Simulation summary

Nb at the Σ11 symmetric tilt grain boundary of bcc Mo with boundary plane (332) and tilt axis [1-10], one Mo atom replaced by solute per 0.93 nm² of GB, 3.8 Å from the boundary plane
functional: r²SCAN
remark: this method missed its lab check
segregation energy from a substitutional site in bulk Mo (negative if bound): 0.04 eV